Within DFT (PBEsol), Ce2O3 in P-3m1 (-4.5% biaxial strain in the (11-20) plane, other dimensions held) is found to have a mean nearest-neighbour distance of 2.289 angstrom, a minimum distance from O to its nearest neighbors of 2.243 angstrom and a maximum first-shell bond length around oxygen of 2.552 angstrom.

Within PET-OMAD-S (machine-learned potential), Zr₆C in P3̄1m is found to have a wavenumber of the lowest-lying optical phonon at the Brillouin zone centre (negative if imaginary) of 104.4 cm-1.

Within PBEsol+DMFT, Ga₂NbHf₂ in P4/mbm is found to have a highest long-lived on-site d-electron moment in the paramagnetic (PM) phase of 0.275 Bohr magnetons, a largest unscreened (instantaneous) d-shell local moment of 1.789 Bohr magnetons and an effective mass enhancement of 1.113.

Within hybrid DFT (HSE06), Rb4HfSe4 in I-42m (+2.25% biaxial strain in the (001) plane, other dimensions held) is found to have a calculated band gap of 2.9 eV.